- tetragonal Ag1 Cd1 Cs1 Se2 (I-4m2, No. 119): BLYP bulk modulus 19 GPa
- monoclinic Ba3 Pb2 Si2 Zn2 (Cm, No. 8): MACE-MPA-0 (machine-learned potential) bulk modulus 36 GPa
- rhombohedral Cl6 Fe1 In2 Pb1 (R-3, No. 148): MACE-MPA-0 (machine-learned potential) bulk modulus 26 GPa
- rhombohedral Hf2 Mo3 Nb1 (R-3m, No. 166): HSE06 bulk modulus 199 GPa